Simulation summary

According to RPBE//r²SCAN+rVV10, the reaction Si-H* + Si(OEt)4 → Si-Si(OEt)3* + EtOH (ligand exchange on a hydrogen-ended surface) on Si(100)-(2×1) with H-Si-Si-H surface dimers (1.18 nm² cell) (remark: not checked against measurements) has an adsorption energy before reaction (negative if bound) of 0.39 eV, a reaction energy (from the separated reactants to the separated products) of 1.20 eV, a reaction energy (from the separated reactants to the separated products, at the best site found) of 1.18 eV, a reaction energy (from the separated reactants to the adsorbed products, before desorption) of 1.57 eV and a desorption energy of the gaseous product of -0.37 eV.